First-principles data

Ca2 Ge3 Mg1 Zn4 [P-4m2] by DFT-r2SCAN -> quadrupole coupling size (Mg) 8.00 MHz, highest NQR line (Mg) 2.40 MHz
Ba3 In1 O9 Sb2 [P-3m1] by DFT-r2SCAN -> quadrupole coupling size (Sb) 13.9 MHz, highest NQR line (Sb) 4.16 MHz
RbNaLa2Br8 [P2/m] by r2SCAN+rVV10 -> quadrupole coupling size (Na) 2.02 MHz, highest NQR line (Na) 1.03 MHz, field gradient Vzz (La) 9.98 ×10²¹ V/m², field gradient's asymmetry (La) 0.99, quadrupole coupling size (La) 49.7 MHz, highest NQR line (La) 9.52 MHz
Cl8 H2 Rb1 Sb1 [P-1] by r2SCAN+rVV10 -> quadrupole coupling size (Sb) 29.4 MHz, highest NQR line (Sb) 8.15 MHz, field gradient Vzz (H) 2.22 ×10²¹ V/m², field gradient's asymmetry (H) 0.01, quadrupole coupling size (H) 0.153 MHz, highest NQR line (H) 0.116 MHz
Be1 N4 Si2 Zn1 [I-4] by DFT-r2SCAN -> quadrupole coupling size (Be) 0.246 MHz, highest NQR line (Be) 0.123 MHz, field gradient Vzz (N) 1.61 ×10²¹ V/m², field gradient's asymmetry (N) 0.77, quadrupole coupling size (N) 0.796 MHz, highest NQR line (N) 0.750 MHz
Co1 Ga1 Nd3 S7 [P63] by DFT-r2SCAN -> quadrupole coupling size (Ga) 1.31 MHz, highest NQR line (Ga) 0.659 MHz
LuCu2 [Imma] by DFT-r2SCAN -> quadrupole coupling size (Cu) 19.5 MHz, highest NQR line (Cu) 9.89 MHz
Cl8 Rb1 Sb1 Sr2 [P2/m] by r2SCAN+rVV10 -> quadrupole coupling size (Sr) 33.5 MHz, highest NQR line (Sr) 5.50 MHz, field gradient Vzz (Sb) 6.01 ×10²¹ V/m², field gradient's asymmetry (Sb) 0.14, quadrupole coupling size (Sb) 78.9 MHz, highest NQR line (Sb) 23.6 MHz
As2 Cu1 La1 [Fmm2] by DFT-r2SCAN -> quadrupole coupling size (Cu) 3.90 MHz, highest NQR line (Cu) 1.95 MHz
Ba3Ca2Mg2Au4 [P-3m1] by DFT-r2SCAN -> quadrupole coupling size (Mg) 10.1 MHz, highest NQR line (Mg) 3.04 MHz
Al2 Br8 Cu1 [C2/m] by r2SCAN+U+rVV10 -> quadrupole coupling size (Al) 6.81 MHz, highest NQR line (Al) 1.91 MHz
Co2 Ni1 Zr8 [C2/m] by DFT-r2SCAN -> quadrupole coupling size (Ni) 9.60 MHz, highest NQR line (Ni) 5.12 MHz
Cl6 Mn1 Na1 Pu1 [P-31c] by r2SCAN+U -> quadrupole coupling size (Mn) 1.04 MHz, highest NQR line (Mn) 0.296 MHz, field gradient Vzz (Cl) -6.00 ×10²¹ V/m², field gradient's asymmetry (Cl) 0.35, quadrupole coupling size (Cl) 11.9 MHz, highest NQR line (Cl) 6.05 MHz
Nb2 Se8 Ta1 V1 [R3m] by r2SCAN+rVV10 -> quadrupole coupling size (V) 7.87 MHz, highest NQR line (V) 1.69 MHz
Ga3 Ge2 Nb1 O14 Sr3 [P321] by DFT-r2SCAN -> quadrupole coupling size (Ga) 24.0 MHz, highest NQR line (Ga) 12.0 MHz, field gradient Vzz (Ge) -6.84 ×10²¹ V/m², field gradient's asymmetry (Ge) 0.00, quadrupole coupling size (Ge) 32.4 MHz, highest NQR line (Ge) 5.40 MHz
Ca1 Fe2 Ga1 [Pmma] by DFT-r2SCAN -> quadrupole coupling size (Ga) 21.1 MHz, highest NQR line (Ga) 10.6 MHz
Au3 Cu2 Mg2 [Cmmm] by DFT-r2SCAN -> quadrupole coupling size (Cu) 9.60 MHz, highest NQR line (Cu) 4.89 MHz
Co5 Cr2 Mn1 [I4/mmm] by DFT-r2SCAN -> quadrupole coupling size (Mn) 2.69 MHz, highest NQR line (Mn) 0.806 MHz
Au2 Bi1 Ge1 [R3m] by DFT-r2SCAN -> quadrupole coupling size (Bi) 19.9 MHz, highest NQR line (Bi) 3.31 MHz
Ga1 In1 Zn2 [Cmcm] by DFT-r2SCAN -> quadrupole coupling size (In) 64.9 MHz, highest NQR line (In) 10.0 MHz, field gradient Vzz (Ga) -3.32 ×10²¹ V/m², field gradient's asymmetry (Ga) 0.74, quadrupole coupling size (Ga) 13.7 MHz, highest NQR line (Ga) 7.47 MHz
C30H28B2N2O4 [P-1] by r2SCAN+rVV10 -> quadrupole coupling size (N) 1.52 MHz, highest NQR line (N) 1.43 MHz
Bi2 N1 Se1 Sr6 [P21/c] by r2SCAN+rVV10 -> quadrupole coupling size (N) 0.299 MHz, highest NQR line (N) 0.276 MHz, field gradient Vzz (Se) -2.34 ×10²¹ V/m², field gradient's asymmetry (Se) 0.98
PbFCl-type CeOBr by r2SCAN+rVV10 -> quadrupole coupling size (Br) 17.3 MHz, highest NQR line (Br) 9.06 MHz
Cl6 K1 Ti1 V1 [C2/c] by r2SCAN+U+rVV10 -> quadrupole coupling size (Ti) 53.6 MHz, highest NQR line (Ti) 11.5 MHz, field gradient Vzz (V) 0.43 ×10²¹ V/m², field gradient's asymmetry (V) 0.00, quadrupole coupling size (V) 0.538 MHz, highest NQR line (V) 0.115 MHz